Calculated properties

Within ωB97M-V/SMD//B3LYP-D4, the solution-phase reaction HF + SnH<sub>3</sub>(GeH<sub>3</sub>) → GeH<sub>3</sub>F + SnH<sub>4</sub> (solvent: water) (1 M in pure H2O, no dissociation, no explicit solvent waters) (remark: checked against only a few measurements; the continuum hydrates HF too weakly) is found to have a free-energy change ΔG from reactants to products at 25 °C of -15.0 kJ mol⁻¹ and an electronic energy difference ΔE<sub>el</sub> (products minus reactants) of -6.0 kJ mol⁻¹.